Computed values

Task: estimate the RPBE on r2SCAN geometries result for diffusion of interstitial Mo in TiAlN2 (I4_1/amd) (alloy with ordered site occupancies) (remark: not checked against measurements; a lower path may be missing).
Answer: migration energy for three-dimensional diffusion 1.72 eV and solution energy at the highest saddle point, relative to bulk Mo 10.78 eV

Task: estimate the DFT-r2SCAN result for Cu migration by the interstitial mechanism in rutile SnO2 (P42/mnm) (path: the lowest for long-range travel along one line, charge +1) (remark: not checked against measurements).
Answer: activation energy for migration 0.06 eV, volume of migration, defined as +∂E_m/∂p -1.4 Å3, biaxial strain sensitivity of the activation energy for migration, (001) plane, tension positive 29 meV/% and strain sensitivity of the diffusion (migration) barrier, ∂E_m/∂ε, uniaxial stress along [100], tension positive 6 meV/%

Task: estimate the DFT-r2SCAN result for vacancy-mediated Ni diffusion in RuAl (Pm-3m) (replacing aluminum, with an aluminum-site vacancy as its partner) (remark: not checked against measurements; a lower, disordered structure isn't counted; an upper bound; activation energies built on it missed their lab check).
Answer: migration energy for three-dimensional diffusion 3.35 eV and energy of the highest solute–vacancy exchange transition state above the lowest-energy solute–vacancy pair 1.52 eV

Task: estimate the DFT-r2SCAN result for diffusion of interstitial C in CuAu-I ordered In0.5Ga0.5As (an ordered alloy, path: the lowest for long-range travel within one plane, charge +2) (remark: not checked against measurements).
Answer: activation energy for migration 0.95 eV